First-principles data

1. Ag<sub>4</sub>Zn<sub>2</sub>Ga (#65): DFT (r2SCAN) V/N 17 A^3/atom
2. CaAg<sub>4</sub>P<sub>2</sub> (#65): vdW-DF-C09 V/N 18 A^3/atom